First-principles data

freestanding (001)-oriented tetragonal ZrO2 (P42/nmc) thin film with a thickness of 4 cation layers, hkl in the 3.6 × 3.6 × 5.2 Å cell setting, 2 H2O/26 Å² adsorbed on each face by r2SCAN+rVV10 (remark: not checked against measurements; the film left that phase as it relaxed, and what it became depends on the search) -> mean bond length of OH bound to 2 cations (at the surface) 2.21 Å, mean Bader charge of OH bound to 2 cations (at the surface) -0.69 e
unsupported (001) nanosheet comprising 6 cationic layers of m-Hf0.5Zr0.5O2 (P21/c), alternating Hf/Zr layers, coverage of 1 NH3 per 27 Å² surface cell on each side by r2SCAN+rVV10 (remark: not checked against measurements; sensitive to the arrangement of H) -> mean bond length of OH bound to 2 cations (at the face with the higher vacuum level) 2.16 Å, mean Bader charge of OH bound to 2 cations (at the face with the higher vacuum level) -0.71 e
free-standing (111) slab of polar orthorhombic (Pca21) HfO2 with 5 cation layers, polar along c, added NH2⁻/H⁺ ion pairs at 1 per 45 Å² cell, anion on the positive face and cation on the negative by r2SCAN+rVV10 (remark: not checked against measurements) -> mean bond length of OH bound to 2 cations (at the polarization's negative face) 2.19 Å, mean Bader charge of OH bound to 2 cations (at the polarization's negative face) -0.70 e
anatase TiO2 (001) (bulk I41/amd, free-standing slab, 6 cation layers), 2×2 in-plane cell, uptake of 6 H2O per face per 57 Å² by r2SCAN+rVV10 (remark: not checked against measurements; some molecules are loosely bound and turn easily; sensitive to the arrangement of H) -> mean bond length of OH bound to 2 cations (at the face with the higher vacuum level) 2.05 Å, mean Bader charge of OH bound to 2 cations (at the face with the higher vacuum level) -0.63 e, mean Bader charge of H2O bound to no cations (at the face with the higher vacuum level) 0.01 e, mean bond length of H2O bound to 1 cation (at the face with the higher vacuum level) 2.13 Å, mean Bader charge of H2O bound to 1 cation (at the face with the higher vacuum level) 0.03 e